Computed values

Calculations on LaCuZn3 [Cmcm, orthorhombic] with r²SCAN yield a 3d-projected electron count per Zn site in the occupied bands of 10 and an occupied Zn 3d band centre relative to EF of -7.36 eV.
Calculations on Y2Ga2Sn [P4/mbm] with r²SCAN yield a 4d-projected electron count per Y site in the occupied bands of 2.1, an occupied Y 4d band centre relative to EF of -2.20 eV, a 4s-projected electron count per Ga site in the occupied bands of 1.1, an occupied Ga 4s band centre relative to EF of -6.77 eV, a 4p-projected electron count per Ga site in the occupied bands of 2.3 and an occupied Ga 4p band centre relative to EF of -2.80 eV.